Relaxed structures from a DFT study of randomly placed Ru atoms on Cu sites in Cu (Fm-3m); 12.0 per 100 lattice sites

They can include metastable forms, forms that only their symmetry keeps from distorting, and reference structures, such as a clean host or a free molecule. Many lattices were held, and may come from another functional. Learned potentials proposed many of the starting structures, and made any amorphous part.

A periodic cell (183 Cu and 25 Ru atoms), relaxed in PBEsol with the lattice free:
208
Lattice="3.6195 -8.9798 8.9945 3.6154 -7.1686 -10.7767 12.6327 5.3706 -0.0031" pbc="T T T"
Cu 5.393 -7.19 -8.986
Ru 7.143 -5.358 -8.988
Cu 10.82 -5.391 -8.965
Cu 8.94 -3.597 -8.969
Cu 12.734 -3.645 -8.962
Cu 14.466 -1.812 -8.962
Cu 16.276 -3.609 -8.948
Cu 9.044 -8.964 -7.203
Cu 3.565 -7.169 -7.168
Cu 7.24 -7.166 -7.175
Cu 10.829 -7.174 -7.193
Cu 9.025 -5.369 -7.183
Cu 12.652 -5.402 -7.156
Cu 16.207 -5.417 -7.176
Ru 10.862 -3.554 -7.189
Cu 14.452 -3.612 -7.164
Cu 12.703 -1.784 -7.179
Cu 14.438 0.003 -7.197
Ru 5.416 -8.977 -7.066
Cu 5.376 -5.388 -7.146
Cu 7.231 -3.566 -7.116
Cu 9.058 -10.768 -5.399
Ru 5.439 -10.731 -5.414
Cu 10.831 -8.963 -5.409
Cu 9.065 -7.176 -5.404
Cu 12.629 -7.199 -5.399
Cu 16.256 -7.19 -5.392
Cu 3.572 -5.361 -5.378
Cu 7.255 -5.386 -5.399
Cu 10.846 -5.417 -5.381
Cu 14.426 -5.426 -5.377
Cu 5.399 -3.559 -5.403
Cu 9.069 -3.588 -5.387
Cu 12.661 -3.596 -5.381
Cu 7.205 -1.775 -5.388
Cu 10.877 -1.779 -5.367
Cu 14.429 -1.79 -5.375
Cu 12.636 0.006 -5.39
Cu 7.335 -8.957 -5.341
Ru 5.391 -7.175 -5.349
Cu 16.14 -3.603 -5.329
Cu 7.268 -3.611 -3.684
Cu 9.045 -12.543 -3.605
Cu 7.248 -10.779 -3.603
Cu 10.832 -10.739 -3.609
Cu 14.398 -10.707 -3.583
Cu 5.411 -8.994 -3.562
Cu 9.075 -8.963 -3.587
Cu 12.609 -8.954 -3.599
Cu 16.243 -8.958 -3.601
Cu 7.27 -7.177 -3.571
Cu 10.836 -7.193 -3.588
Cu 14.426 -7.208 -3.604
Cu 18.075 -7.195 -3.587
Ru 5.412 -5.388 -3.563
Cu 9.073 -5.405 -3.61
Cu 12.622 -5.419 -3.606
Cu 16.238 -5.421 -3.596
Cu 3.569 -3.562 -3.612
Cu 10.855 -3.616 -3.595
Cu 14.397 -3.613 -3.577
Cu 5.365 -1.754 -3.65
Cu 9.06 -1.812 -3.631
Cu 12.66 -1.796 -3.598
Cu 7.196 -0.019 -3.595
Cu 10.88 0.012 -3.58
Cu 14.419 -0.003 -3.585
Cu 12.644 1.8 -3.574
Cu 3.548 -7.195 -3.544
Ru 5.435 -3.606 -1.864
Cu 9.01 -14.363 -1.848
Cu 7.251 -12.534 -1.788
Cu 10.848 -12.534 -1.844
Cu 5.414 -10.792 -1.794
Cu 9.057 -10.763 -1.794
Cu 16.276 -10.75 -1.809
Cu 12.589 -10.709 -1.795
Ru 7.247 -8.988 -1.79
Cu 10.824 -8.961 -1.774
Ru 18.094 -8.988 -1.792
Cu 14.447 -8.948 -1.795
Cu 5.42 -7.204 -1.772
Cu 9.065 -7.166 -1.776
Cu 12.621 -7.219 -1.782
Cu 16.261 -7.193 -1.787
Cu 3.552 -5.41 -1.786
Cu 7.273 -5.423 -1.769
Cu 10.868 -5.418 -1.783
Ru 14.412 -5.421 -1.785
Cu 1.821 -3.586 -1.782
Ru 9.046 -3.579 -1.754
Cu 12.615 -3.605 -1.792
Cu 16.234 -3.628 -1.793
Ru 7.192 -1.873 -1.793
Cu 3.599 -1.79 -1.79
Cu 10.939 -1.791 -1.817
Cu 14.389 -1.831 -1.789
Cu 5.368 0.01 -1.799
Ru 9.03 -0.023 -1.771
Cu 12.672 0.004 -1.777
Cu 10.87 1.77 -1.795
Cu 12.685 3.562 -1.797
Ru 14.434 -12.51 -1.743
Cu 7.23 -14.361 0.018
Ru 9.094 -12.588 0.011
Ru 14.442 -10.882 0.014
Cu 7.221 -10.762 0.018
Cu 10.842 -10.735 0.017
Cu 5.424 -8.988 0.011
Cu 9.039 -8.968 0.03
Cu 12.66 -8.987 0.016
Cu 16.248 -8.996 0
Ru 3.597 -7.193 0.019
Cu 7.233 -7.177 0.032
Cu 10.844 -7.195 0.027
Cu 14.451 -7.208 0.013
Cu 18.061 -7.186 0.011
Cu 5.403 -5.392 0.018
Cu 9.055 -5.415 0.042
Cu 12.623 -5.404 0.032
Cu 16.253 -5.39 0.006
Cu 3.609 -3.593 0.006
Cu 10.878 -3.614 0.041
Cu 14.408 -3.617 0.026
Cu 1.822 -1.81 0.017
Cu 5.374 -1.791 0.043
Ru 9.057 -1.787 -0.048
Cu 12.645 -1.805 0.029
Cu 0.039 -0.021 -0.018
Cu 3.588 -0.011 0.003
Cu 7.166 0.012 0.038
Cu 10.89 0.014 0.03
Cu 14.429 -0.017 0.015
Cu 5.376 1.792 0
Cu 9.024 1.766 0.033
Cu 12.685 1.773 0.022
Ru 10.871 3.546 -0.015
Cu 7.198 -3.639 0.069
Cu 7.231 -12.543 1.794
Cu 9.043 -10.754 1.812
Cu 12.624 -10.755 1.821
Cu 5.422 -10.744 1.779
Cu 7.234 -8.968 1.796
Cu 10.834 -8.968 1.799
Cu 14.477 -8.972 1.808
Cu 5.432 -7.187 1.811
Cu 9.03 -7.185 1.808
Cu 12.666 -7.181 1.775
Cu 16.246 -7.18 1.76
Cu 3.611 -5.383 1.817
Cu 7.217 -5.398 1.81
Cu 10.839 -5.397 1.806
Cu 14.449 -5.397 1.786
Cu 1.818 -3.606 1.805
Cu 5.411 -3.594 1.801
Cu 9.028 -3.602 1.807
Cu 12.635 -3.599 1.818
Cu 16.241 -3.61 1.813
Cu 3.59 -1.795 1.825
Cu 7.229 -1.797 1.791
Cu 10.846 -1.786 1.81
Cu 14.428 -1.815 1.819
Cu 5.41 -0.013 1.811
Cu 9.027 0.007 1.828
Cu 12.653 -0.024 1.817
Cu 10.864 1.757 1.819
Cu 9.002 -5.366 3.548
Cu 12.664 -5.421 3.548
Cu 10.797 -3.583 3.545
Cu 7.234 -10.737 3.567
Cu 5.437 -8.964 3.583
Cu 9.027 -8.964 3.585
Ru 12.672 -8.956 3.596
Cu 3.623 -7.177 3.581
Cu 7.238 -7.18 3.59
Cu 10.852 -7.186 3.552
Cu 14.498 -7.172 3.584
Ru 18.029 -7.154 3.578
Cu 5.432 -5.395 3.586
Cu 16.238 -5.378 3.576
Cu 3.667 -3.601 3.576
Cu 7.205 -3.58 3.573
Cu 14.43 -3.609 3.595
Cu 9.007 -1.794 3.575
Cu 12.63 -1.809 3.601
Cu 10.821 -0.022 3.595
Cu 14.441 -0.036 3.588
Cu 5.441 -10.764 5.399
Cu 7.204 -8.973 5.389
Cu 5.441 -7.164 5.381
Cu 12.67 -7.176 5.384
Ru 9.062 -7.135 5.39
Cu 3.637 -5.384 5.373
Cu 7.207 -5.366 5.385
Ru 10.822 -5.391 5.387
Cu 14.461 -5.424 5.414
Cu 8.989 -3.559 5.361
Ru 12.58 -3.634 5.382
Ru 16.273 -3.608 5.397
Cu 10.806 -1.78 5.374
Cu 14.454 -1.783 5.388
Cu 5.454 -8.985 7.192
Cu 3.64 -7.162 7.167
Cu 7.224 -7.178 7.181
Cu 10.835 -7.215 7.233
Cu 12.644 -5.44 7.227
Cu 9.009 -5.344 7.224
Cu 14.44 -3.609 7.169

A periodic cell (183 Cu and 25 Ru atoms), relaxed in PBEsol with the lattice free:
208
Lattice="3.5908 -7.2064 -10.7991 -10.7811 3.5929 -7.1954 7.1928 10.8047 -3.5927" pbc="T T T"
Cu -1.807 3.583 -19.796
Cu 0.024 5.333 -19.769
Cu -5.383 -1.782 -17.985
Cu -3.579 -0.011 -17.993
Cu -1.822 1.793 -18.013
Cu -3.586 3.599 -18.007
Cu -0.023 3.581 -18.002
Cu -1.797 5.397 -18.009
Cu 1.786 5.385 -17.998
Cu 5.376 5.393 -17.986
Cu 0.011 7.195 -17.971
Cu -3.599 -1.795 -16.175
Cu -7.144 -1.731 -16.158
Cu -5.355 0.006 -16.185
Cu -1.831 -0.019 -16.191
Ru 1.773 0.02 -16.171
Cu -3.578 1.788 -16.201
Ru -0.025 1.787 -16.165
Cu 3.645 1.818 -16.187
Cu -1.854 3.625 -16.214
Cu 1.803 3.613 -16.227
Cu 5.394 3.599 -16.185
Cu -3.587 5.405 -16.195
Cu -0.008 5.399 -16.2
Ru 3.586 5.385 -16.185
Cu -1.785 7.179 -16.2
Cu 1.769 7.202 -16.198
Cu -0.004 8.994 -16.199
Cu -5.377 -3.603 -16.149
Cu -3.616 -3.603 -14.394
Cu -0.005 -3.612 -14.405
Cu -5.393 -1.796 -14.376
Cu -1.839 -1.828 -14.394
Cu 1.795 -1.812 -14.408
Cu -0.08 -0.059 -14.361
Cu -7.162 0.018 -14.388
Cu -3.601 -0.028 -14.378
Cu 3.652 -0.021 -14.398
Cu -5.332 1.772 -14.39
Cu -1.882 1.782 -14.365
Ru 1.763 1.781 -14.407
Cu 5.409 1.789 -14.389
Cu -3.599 3.605 -14.384
Ru -0.027 3.569 -14.399
Cu 3.606 3.573 -14.375
Cu 7.171 3.603 -14.422
Cu -5.339 5.424 -14.389
Cu -1.833 5.418 -14.395
Cu 1.779 5.387 -14.368
Cu 5.399 5.397 -14.385
Cu -3.579 7.201 -14.384
Cu -0.019 7.19 -14.411
Cu 3.575 7.205 -14.409
Cu -1.77 8.978 -14.395
Cu 1.77 9.007 -14.422
Ru 10.756 3.633 -14.332
Ru 9.051 3.608 -12.652
Cu -0.02 -5.382 -12.601
Cu -1.818 -3.607 -12.59
Cu 1.798 -3.62 -12.603
Cu -3.617 -1.823 -12.597
Ru -0.027 -1.826 -12.586
Ru 3.616 -1.811 -12.589
Cu -8.963 -0.013 -12.617
Cu -5.4 -0.018 -12.598
Cu -1.858 -0.027 -12.58
Cu 1.802 -0.008 -12.589
Cu 5.42 -0.002 -12.585
Cu -7.168 1.779 -12.585
Cu -3.613 1.784 -12.57
Cu -0.062 1.763 -12.567
Cu 3.639 1.776 -12.594
Cu 7.202 1.801 -12.614
Cu -5.352 3.594 -12.575
Cu -1.835 3.605 -12.596
Cu 1.812 3.6 -12.559
Cu 5.418 3.583 -12.604
Cu -3.593 5.411 -12.575
Cu -0.038 5.415 -12.591
Cu 3.62 5.396 -12.609
Cu 7.219 5.382 -12.64
Cu -5.361 7.204 -12.577
Cu -1.81 7.196 -12.598
Ru 1.782 7.219 -12.608
Cu 5.351 7.237 -12.633
Cu -3.558 8.961 -12.571
Cu -0.037 9.016 -12.598
Cu -1.776 10.799 -12.577
Cu 1.776 -5.341 -10.832
Cu -0.014 -3.602 -10.776
Cu 3.619 -3.603 -10.782
Cu -1.838 -1.812 -10.789
Cu 1.805 -1.82 -10.766
Cu 5.43 -1.809 -10.788
Cu -0.041 -0.078 -10.784
Cu -7.212 -0.01 -10.813
Cu -3.629 -0.032 -10.815
Cu 3.62 -0.005 -10.768
Cu -8.958 1.808 -10.794
Cu -5.429 1.769 -10.811
Cu -1.817 1.785 -10.809
Ru 1.735 1.759 -10.754
Cu 5.43 1.789 -10.811
Cu 3.628 3.549 -10.817
Cu -7.16 3.585 -10.802
Cu -3.618 3.604 -10.81
Cu 7.205 3.581 -10.785
Cu -0.034 3.658 -10.84
Cu -5.377 5.412 -10.795
Cu -1.815 5.419 -10.783
Cu 1.827 5.365 -10.833
Ru 5.444 5.424 -10.806
Cu 9.021 5.401 -10.796
Cu -3.59 7.208 -10.779
Cu -0.054 7.231 -10.836
Cu 3.594 7.221 -10.795
Ru 7.153 7.162 -10.801
Cu -5.375 8.995 -10.761
Cu -1.807 9.007 -10.773
Cu 1.778 9.013 -10.782
Cu -3.577 10.791 -10.774
Cu -0.017 10.799 -10.783
Cu -1.78 12.595 -10.762
Cu 1.809 -3.595 -8.985
Cu -3.616 -1.776 -9.014
Cu -0.016 -1.818 -8.989
Cu 3.631 -1.823 -9.006
Cu 1.821 -0.052 -8.96
Cu -5.443 -0.04 -9.009
Cu -1.788 -0.003 -9.006
Cu 5.445 -0.006 -9.007
Cu -7.184 1.778 -9.004
Ru -3.65 1.762 -9.022
Ru 0.08 1.846 -9.021
Cu 3.657 1.781 -9.002
Cu -8.953 3.602 -9.005
Cu -5.395 3.611 -9.013
Cu -1.878 3.593 -9.047
Cu 1.937 3.609 -9.002
Cu 5.404 3.59 -9.003
Cu -7.157 5.424 -9.001
Cu -3.617 5.401 -9.008
Cu 3.633 5.398 -9.006
Cu -5.386 7.2 -8.996
Cu -1.808 7.201 -8.992
Ru 1.741 7.152 -9.002
Cu 5.34 7.227 -8.993
Cu -3.596 8.998 -8.991
Cu -0.014 9.018 -8.987
Cu 3.591 9.043 -8.975
Cu -1.792 10.788 -8.987
Cu 1.78 10.781 -8.983
Cu 0.01 12.593 -8.971
Ru 0.068 5.412 -8.931
Cu 7.219 5.371 -8.947
Ru -0.009 3.608 -7.31
Cu -1.815 -1.765 -7.205
Cu 1.822 -1.803 -7.196
Cu -3.62 -0.038 -7.207
Cu 0.014 -0.004 -7.204
Ru 3.675 -0.015 -7.185
Cu -5.423 1.771 -7.192
Cu -1.819 1.781 -7.206
Cu 1.853 1.783 -7.161
Ru -7.172 3.617 -7.191
Cu -3.627 3.613 -7.195
Cu 3.638 3.573 -7.175
Cu 5.389 5.339 -7.21
Cu -5.378 5.418 -7.195
Cu -1.847 5.403 -7.21
Cu -3.623 7.187 -7.229
Cu 3.536 7.189 -7.196
Ru 7.186 7.224 -7.171
Cu -1.804 9.015 -7.225
Cu 1.799 9.007 -7.187
Ru 5.399 8.989 -7.158
Cu 0.001 10.794 -7.207
Cu 3.578 10.82 -7.153
Cu 1.865 5.375 -7.135
Cu -0.011 7.245 -7.128
Cu 0.01 -1.784 -5.435
Cu -1.782 0.008 -5.404
Cu 1.814 -0.013 -5.399
Ru -3.609 1.775 -5.389
Cu -0.007 1.786 -5.392
Cu 3.649 1.806 -5.386
Cu -5.392 3.606 -5.386
Cu -1.788 3.602 -5.421
Cu 1.801 3.587 -5.412
Cu -3.611 5.383 -5.391
Cu 0.021 5.383 -5.383
Cu 3.618 5.384 -5.383
Cu 1.814 7.193 -5.382
Ru 5.392 7.178 -5.427
Cu 3.556 9.009 -5.377
Cu 5.381 10.835 -5.389
Cu 7.229 9.039 -5.338
Cu 0.016 0.002 -3.592
Cu -1.792 1.799 -3.594
Ru 1.83 1.815 -3.608
Cu -0.006 3.595 -3.61
Cu 3.638 3.627 -3.605
Cu 1.826 5.378 -3.617
Cu 3.579 7.188 -3.577
Cu 5.377 8.962 -3.609
Cu 0.008 1.815 -1.798
Cu 1.832 3.606 -1.799
Cu 3.596 5.402 -1.798

A periodic cell (183 Cu and 25 Ru atoms), relaxed in PBEsol with the lattice free:
208
Lattice="-0.0075 7.1986 10.7957 0.0117 -10.7806 7.1856 14.3918 -0.0154 0.0003" pbc="T T T"
Cu 14.375 -0.014 0.022
Cu 3.637 -1.783 1.793
Ru 7.223 -1.82 1.79
Ru 10.735 -1.806 1.77
Cu 14.38 -1.769 1.8
Cu 1.813 0.01 1.802
Cu 5.387 0.025 1.79
Cu 8.989 0.031 1.781
Cu 12.59 0.018 1.799
Ru 12.661 -5.377 3.624
Cu 1.801 -5.342 3.591
Cu 3.62 -3.564 3.589
Cu 7.195 -3.61 3.645
Cu 10.795 -3.619 3.642
Cu 5.409 -1.787 3.597
Cu 12.512 -1.758 3.573
Cu 1.877 -1.738 3.572
Cu 3.635 0.01 3.587
Cu 7.199 0.003 3.606
Cu 10.767 0.014 3.614
Cu 14.386 0.007 3.589
Cu 1.803 1.782 3.607
Cu 5.436 1.77 3.598
Cu 8.987 1.775 3.611
Cu 12.561 1.77 3.609
Ru 14.355 -3.561 3.681
Cu 8.992 -1.766 3.698
Cu 9.011 -7.227 5.341
Cu 3.606 -5.403 5.337
Ru 0.011 -1.814 5.329
Cu 12.543 -7.269 5.386
Cu 1.853 -7.218 5.368
Cu 5.405 -7.225 5.368
Ru 14.354 -5.496 5.44
Cu 7.204 -5.429 5.356
Cu 10.786 -5.429 5.404
Cu 1.876 -3.589 5.404
Cu 5.392 -3.584 5.38
Cu 8.992 -3.609 5.411
Cu 3.614 -1.764 5.391
Cu 7.187 -1.783 5.402
Cu 10.783 -1.796 5.417
Cu 1.797 0.028 5.413
Cu 5.415 -0.009 5.404
Cu 8.98 0.02 5.425
Cu 12.59 -0.008 5.391
Cu 3.632 1.75 5.362
Cu 7.2 1.773 5.427
Cu 10.78 1.8 5.401
Cu 14.374 1.774 5.403
Cu 5.412 3.565 5.416
Cu 8.989 3.57 5.422
Cu 12.552 3.583 5.394
Cu 12.513 -3.598 5.488
Cu 7.232 -7.262 7.1
Cu 5.34 -5.424 7.087
Cu 1.822 -9.031 7.171
Cu 5.408 -9 7.164
Cu 9.004 -9.015 7.152
Cu 12.61 -8.994 7.199
Cu 3.611 -7.214 7.168
Cu 10.782 -7.245 7.19
Ru 0.086 -7.149 7.219
Cu 9.018 -5.459 7.153
Cu 12.538 -5.418 7.231
Cu 1.897 -5.322 7.179
Ru 7.191 -3.658 7.224
Cu 0.008 -3.584 7.207
Cu 3.646 -3.559 7.164
Cu 10.742 -3.59 7.208
Cu 1.805 -1.783 7.184
Cu 5.423 -1.782 7.194
Cu 8.974 -1.797 7.197
Cu 12.597 -1.811 7.211
Cu 3.609 0.014 7.204
Cu 7.206 -0.002 7.206
Ru 10.8 0.017 7.206
Cu 14.37 -0.038 7.196
Cu 5.423 1.768 7.203
Cu 8.981 1.813 7.214
Cu 12.588 1.821 7.183
Ru 3.571 3.528 7.205
Cu 7.185 3.583 7.208
Cu 10.783 3.592 7.208
Cu 14.34 3.648 7.162
Ru 1.796 1.875 7.265
Ru 7.125 -5.423 8.915
Cu 3.584 -8.981 8.991
Cu 7.221 -9.026 8.965
Cu 10.79 -9.009 8.985
Cu 14.4 -9.032 9.029
Cu 8.984 -7.256 8.986
Ru 5.481 -7.185 8.984
Cu 12.577 -7.222 8.998
Ru 1.754 -7.12 9.003
Cu 3.657 -5.361 8.964
Ru 10.763 -5.417 9.014
Cu 14.319 -5.341 9.01
Cu 1.811 -3.572 8.978
Cu 5.383 -3.576 9.022
Cu 9.009 -3.588 9.024
Cu 12.565 -3.592 8.981
Cu 0.013 -1.798 8.982
Ru 3.631 -1.789 9.011
Cu 7.192 -1.781 9.002
Cu 10.789 -1.788 8.999
Cu 1.819 -0.018 9.023
Cu 5.429 0.015 9.009
Cu 8.983 0.028 9.004
Cu 12.603 0.022 8.997
Ru 0.039 1.843 8.957
Cu 7.199 1.801 8.986
Cu 10.795 1.821 9.001
Cu 5.395 3.587 8.987
Cu 8.988 3.592 8.986
Cu 12.584 3.598 8.997
Cu 3.626 5.393 8.991
Cu 7.168 5.391 8.965
Cu 10.798 5.392 8.981
Cu 14.349 5.38 9.004
Cu 3.645 1.78 9.071
Cu 1.799 3.702 9.076
Ru 1.81 -5.439 10.74
Cu 7.185 3.586 10.741
Cu 10.8 3.586 10.739
Cu 8.976 5.441 10.674
Cu 3.68 -7.228 10.813
Cu 10.779 -7.228 10.798
Cu 14.321 -7.233 10.819
Cu 5.407 -5.393 10.846
Cu 8.952 -5.428 10.803
Cu 12.579 -5.402 10.803
Cu 0.004 -3.595 10.785
Cu 3.606 -3.622 10.803
Cu 7.194 -3.622 10.804
Cu 10.787 -3.612 10.826
Cu 1.797 -1.815 10.798
Cu 5.456 -1.8 10.813
Ru 8.977 -1.773 10.812
Ru 12.597 -1.788 10.796
Cu 0.01 0.017 10.762
Cu 3.649 0.004 10.807
Cu 7.198 0.039 10.795
Cu 10.787 0.055 10.8
Cu 1.825 1.831 10.809
Cu 5.423 1.819 10.804
Cu 8.986 1.827 10.811
Cu 12.585 1.811 10.814
Cu -0.005 3.64 10.816
Cu 3.617 3.636 10.802
Cu 5.412 5.405 10.78
Cu 12.576 5.41 10.79
Cu 3.623 7.19 10.797
Cu 7.23 -7.241 10.85
Cu 1.805 5.418 10.862
Cu 3.641 -1.876 12.535
Cu 0.03 1.809 12.54
Cu 1.78 -7.203 12.55
Cu 3.601 -5.41 12.595
Cu 7.201 -5.425 12.606
Cu 10.773 -5.429 12.567
Cu 14.382 -5.397 12.56
Cu 1.794 -3.599 12.595
Cu 5.427 -3.617 12.598
Cu 8.966 -3.621 12.584
Cu 12.6 -3.602 12.577
Cu 0.015 -1.799 12.579
Cu 7.187 -1.798 12.607
Cu 10.792 -1.771 12.606
Ru 1.865 -0.005 12.618
Cu 5.436 0.005 12.567
Cu 8.977 0.038 12.598
Cu 12.613 0.024 12.596
Cu 7.181 1.809 12.603
Cu 10.797 1.796 12.595
Cu 3.628 1.875 12.56
Cu 1.796 3.639 12.611
Cu 5.394 3.612 12.591
Cu 12.594 3.614 12.569
Ru 8.998 3.701 12.594
Cu 1.786 -5.384 14.347
Ru 3.584 -0.013 14.293
Cu 5.419 -5.39 14.371
Cu 8.98 -5.421 14.385
Cu 12.585 -5.406 14.364
Cu 3.621 -3.619 14.36
Cu 7.204 -3.602 14.37
Ru 10.789 -3.61 14.366
Cu 14.359 -3.624 14.375
Cu 1.791 -1.862 14.39
Cu 5.404 -1.812 14.362
Cu 8.978 -1.786 14.352
Cu 12.598 -1.794 14.364
Cu 0.013 -0.048 14.374
Cu 7.189 0.006 14.381
Cu 10.78 -0.003 14.373
Cu 5.392 1.805 14.377
Cu 8.994 1.809 14.377
Cu 8.976 -3.576 16.14
Cu 7.189 -1.812 16.135
Ru 1.805 -3.644 16.187
Cu 5.405 -3.594 16.155
Cu 12.605 -3.587 16.173
Cu 0.003 -1.811 16.197
Cu 3.617 -1.81 16.153
Cu 10.786 -1.806 16.171
Cu 7.185 -3.578 17.947
Cu 10.804 -3.574 17.948
